First-principles data

| formula | space group | case | method | γ_surf [J m⁻²] |
|---|---|---|---|---|
| Ba3Mg2(101) surface | P4/mmm, tetragonal | 8.4 Å thick layer | PBEsol | 0.5 |